Calculated properties

InGaZnO4 in the amorphous state, In atom (bonded to 5 O; to 6 O without the defect; 2.24 Å from the defect) at an O vacancy (charge 0; the missing O was bonded to 3 In and 1 Ga; nearest metals In at 1.8 Å, In at 2.0 Å, In at 2.2 Å, Ga at 2.4 Å and Ga at 3.3 Å) by LAK on r2SCAN geometries (remark: such values missed their lab check, which had only other elements; a learned potential made the glass) -> ¹¹⁵In NQCC (C_Q) 103 MHz